With r2SCAN+rVV10, we obtain for a Si atom (bonded to 3 Cl and Si, and to O of the surface) of intact adsorbed Si2Cl6 on amorphous Al2O3 with 7.2 OH per nm² (coverage 0.90 per nm²) (remark: one small patch, and a learned potential made the glass; the surface is metastable, as it has a lower form; a bond of the surface opens) a length of the shortest silicon–chlorine bond of 2.06 Å, a distance from Si to its farthest bonded Cl neighbor of 2.23 Å, a bond distance R(Si–Si) of 2.37 Å, a Si(adsorbate)-O(surface) bond distance of 1.74 Å and a height z (z = 0 at the top heavy atom of the adsorbate-free surface) of 0.9 Å.

Calculations on a Si atom (in Cl5Si2; bonded to 3 Cl and Si) of the adsorbed product of the step N-H* + Si2Cl6 → N-Si(SiCl3)Cl2* + HCl (SiCl3 = trichlorosilyl) on β-Si3N4(0001) surface with 6.0 NH2 and 6.0 NH groups per nm² (at a coverage of 0.67/nm²) with r2SCAN+rVV10 (remark: the product may have lower forms) yield a length of the shortest silicon–chlorine bond of 2.04 Å, a distance from Si to its farthest bonded Cl neighbor of 2.06 Å, a bond distance R(Si–Si) of 2.34 Å and a height z (z = 0 at the top heavy atom of the adsorbate-free surface) of 3.1 Å.

With r2SCAN+rVV10, we obtain for a Si atom (bonded to 3 Cl and Si; one of 2 alike) of intact adsorbed Si2Cl6 on clean (110) surface of molybdenum (at a coverage of 0.89/nm²) (remark: at best metastable, as a reacted form is lower) a length of the shortest silicon–chlorine bond of 2.04 Å, a distance from Si to its farthest bonded Cl neighbor of 2.07 Å, a bond distance R(Si–Si) of 2.33 Å and a height z (z = 0 at the top heavy atom of the adsorbate-free surface) of 3.6 Å.

With r2SCAN+rVV10, we obtain for a Si atom (in Cl2Si; bonded to 2 Cl, and to O and Ru of the surface) of reacted SiHCl3 (split into Cl2Si (on O and Ru), H (on Ru) and Cl (on Ru)) on Ru(0001) with a quarter monolayer of atomic oxygen adsorbed at hcp hollows in a (2×2) arrangement (at a coverage of 0.99/nm²) (remark: other products may be lower) a length of the shortest silicon–chlorine bond of 2.05 Å, a distance from Si to its farthest bonded Cl neighbor of 2.19 Å, a Si(adsorbate)-O(surface) bond distance of 1.61 Å, a Si(adsorbate)-Ru(surface) bond distance of 2.38 Å and a height z (z = 0 at the top heavy atom of the adsorbate-free surface) of 1.0 Å.